First-principles data

Q: What does r2SCAN meta-GGA give for CoNi4PdPt2Si4 in Amm2?
A: The longest distance from Pt to its first shell of neighbours is 2.980 Å.

Q: What does r²SCAN+D3(BJ) give for PtS4Zr in P2/m (uniaxially strained by -0.5% along [001])?
A: The longest distance from Pt to its first shell of neighbours is 2.436 Å and the mean transverse strain is 0.105 %.

Task: estimate the r2SCAN meta-GGA result for Mo3Pt5 in Pmm2 (uniaxially strained by +2.4% along [100]).
Answer: longest distance from Pt to its first shell of neighbours 2.914 Å and mean transverse strain -0.855 %

Task: estimate the HSE06+D3 result for ZrPt2Se6 in C2/m (+2.4% biaxial strain in the (001) plane).
Answer: longest distance from Pt to its first shell of neighbours 2.564 Å